First-principles data

Crystal  Space group  Theory  Bulk modulus B [GPa]  observed
CuZn₂  P-3m1, trigonal  r²SCAN+rVV10  128  -
HfZrO4  P21  r²SCAN  214  -
Y₁₁Fe₁₂C₁₈  Pmm2, orthorhombic  r²SCAN  153  -
YZnO₂F  R3m, rhombohedral  r²SCAN  139  -
NaAgGaAlO₄  Pc, monoclinic  r²SCAN+rVV10  105  -
TlCu₃S₂  C2/m, monoclinic  r²SCAN  50  -
Tl2SnSb3O12  P312  r²SCAN+rVV10  128  -
AlSb  Pm-3n  r²SCAN  42  AlSb (zincblende, F-43m): bulk modulus = 58.2 GPa
CuGa₂  Fm-3m, cubic  r²SCAN+rVV10  97  -
Ti₃B₂C₂  R-3m, rhombohedral  r²SCAN  256  -
TiZn₄  R-3m, rhombohedral  r²SCAN  100  -
FeSn₂SbO₈  Cmmm, orthorhombic  r²SCAN+U  207  -